First-principles data

4H-SiC, point defect Ni_Si, 4H polytype, charge -2, spin 1, on the hexagonal site of Si, about C3v symmetry, nucleus: C with 4 Si at 1.87 to 1.90 Å, 4.77 Å from the atom with the most spin, mean of 6 alike by HSE06 => A(¹³C) principal value (smallest in magnitude) 3.25 MHz, ¹³C hyperfine tensor eigenvalue with the second-largest absolute value 3.28 MHz, largest-magnitude principal value of the ¹³C hyperfine tensor 5.44 MHz, core polarisation term of the ¹³C isotropic HFCC -0.57 MHz